DFT results

## monoclinic LaScTa2O8 [P2, monoclinic]
RPA@r2SCAN results
energy of mixing from LaTaO4 and ScTaO4 in the P2/c structure: 57.8 meV/atom